Formula & Case & Functional & Remark & Result \\
\hline
TiO$_{2}$ (brookite, 1 Ce in place of Ti per 8 f.u. cell) & stress-free, space group P1 & HSE06 on r2SCAN+rVV10 geometries & not checked against measurements; the brookite cell's phonons weren't tested & calculated band gap 3.88 eV \\
bare amorphous InGaZnO4 & C atom (in CH3; bonded to 3 H, and to 2 Zn of the surface) of the adsorbed product of the step AlMe2* → AlMe* + Me* (earlier: AlMe3 monomer dissociates at its bond to Me), coverage 0.86 per nm² & HSE06 ΔSCF on r2SCAN+rVV10 geometries & not checked against measurements; one small patch, and a learned potential made the glass; the product may have lower forms & core-level C 1s binding-energy shift (relative to C bonded to 3 H and Al in gaseous AlMe3) 0.58 eV \\
rock-salt MgO with 6 Be for Mg in 16 formula units & lowest arrangement found, stress-free, space group P1 & r2SCAN+rVV10 & not checked against measurements; the rock-salt cell is probably only metastable; the rock-salt cell is far from its ideal form & effective coordination number of Mg 4.5; largest displacement of Mg from its ideal site 0.91 Å; largest displacement of O from its ideal site 1.16 Å \\
amorphous SiO2 with 2.1 OSiMe3 and 2.1 OH per nm² & Ru atom (in O4Ru; bonded to 4 O) of reacted RuO4 (turned into CH3O4Ru (with CH3 from the slab, on Si)), coverage 0.69 per nm² & r2SCAN on r2SCAN+rVV10 geometries & one small patch, and a learned potential made the glass; the surface is metastable, as it has a lower form; other products may be lower; less sure, as electrons probably drifted into a level that the hole pulls down & Bader charge of Ru (with the core hole, counting its charge) 1.51 e; adsorbate's gain of Bader electrons with the core hole (which overstates the charge transfer) 0.47 \\